## amorphous-phase Ga₂O₃, Ga atom (bonded to 4 O; 2.68 Å from the defect) at interstitial H (charge +1; as a hydroxyl; nearest metals Ga at 2.4 Å, Ga at 2.4 Å, Ga at 2.7 Å, Ga at 2.7 Å and Ga at 2.7 Å)
LAK on r2SCAN geometries results
remark: such values missed their lab check; a learned potential made the glass
nuclear quadrupole coupling constant C_Q of ⁷¹Ga: -11.9 MHz

## amorphous 1:3:2 indium-gallium-zinc oxide, Ga atom (neighbours O at 1.83, 1.86, 1.87 and 1.89 Å; nearest metal Ga at 3.09 Å; 2.32 Å from the defect) at interstitial H (charge +1; as a hydroxyl; nearest metals Ga at 2.3 Å, Zn at 2.4 Å, Ga at 3.3 Å, Zn at 3.3 Å and Zn at 3.4 Å)
HSE06 on r2SCAN geometries results
remark: such values missed their lab check; a learned potential made the glass; the sign means little, as η is near 1
nuclear quadrupole coupling constant C_Q of ⁷¹Ga: -14.6 MHz
EFG tensor asymmetry: 0.92

## amorphous Ga-Zn oxide (Ga:Zn = 5:1), Ga atom (bonded to 5 O; 3.87 Å from the defect) at interstitial H (charge +1; as a hydroxyl; nearest metals Zn at 2.4 Å, Ga at 2.6 Å, Ga at 2.6 Å, Zn at 2.8 Å and Zn at 2.8 Å)
LAK on r2SCAN geometries results
remark: such values missed their lab check; a learned potential made the glass
nuclear quadrupole coupling constant C_Q of ⁷¹Ga: 21.4 MHz

## amorphous InGaZnO4, Ga atom (bonded to 4 O; 2.51 Å from the defect) at interstitial H (charge +1; as a hydroxyl; nearest metals Zn at 2.4 Å, Ga at 2.5 Å, In at 2.8 Å, In at 2.9 Å and Zn at 2.9 Å)
r2SCAN results
remark: such values missed their lab check; a learned potential made the glass; includes a lasting rearrangement of the glass; the sign means little, as η is near 1
nuclear quadrupole coupling constant C_Q of ⁷¹Ga: -5.7 MHz
EFG tensor asymmetry: 0.99

## amorphous 1:4:1 indium-gallium-zinc oxide, Ga atom (bonded to 4 O at 1.83 to 1.89 Å) (the 2nd highest in coupling of 3 such), defect-free quenched configuration #2
r2SCAN results
remark: such values missed their lab check; a learned potential made the glass
nuclear quadrupole coupling constant C_Q of ⁷¹Ga: 13.3 MHz
EFG tensor asymmetry: 0.35

## amorphous gallium zinc oxide with an atomic Ga:Zn ratio of 2:1, Ga atom (bonded to 4 O; 3.25 Å from the defect) at interstitial H (charge -1; as a hydroxyl; nearest metals Zn at 2.6 Å, Zn at 2.6 Å, Zn at 2.6 Å, Zn at 2.7 Å and Zn at 2.7 Å)
LAK on r2SCAN geometries results
remark: such values missed their lab check; a learned potential made the glass; metals trap two of the electrons, and in HSE06 such forms are almost never as stable as charge +1; includes a lasting rearrangement of the glass
nuclear quadrupole coupling constant C_Q of ⁷¹Ga: 15.9 MHz